Computed values

With the study of a defect (r2SCAN, along one configuration coordinate), we obtain for a Cr dopant on an Al site in Cu2Al2Se3S (C2, No. 5) a full width at half height of the defect luminescence band at 300 K of 0.19 eV.

Calculations on a N dopant on an O site in alpha-quartz silicon(IV) oxide with the study of a defect (r2SCAN, along one configuration coordinate) yield a full width at half height of the defect luminescence band at 300 K of 0.85 eV and a defect Huang-Rhys factor S of 12.2.

Calculations on a Sn dopant on a P site in MgBeSi2P4 (I-4, No. 82) with the study of a defect (r2SCAN, along one configuration coordinate) yield a full width at half height of the defect luminescence band at 300 K of 0.29 eV and a defect Huang-Rhys factor S of 6.4.

With the study of a defect (r2SCAN+rVV10, along one configuration coordinate), we obtain for an As dopant on a S site in Sb8Se9S3 (P-1, No. 2) a full width at half height of the defect luminescence band at 300 K of 0.37 eV and a defect Huang-Rhys factor S of 37.3.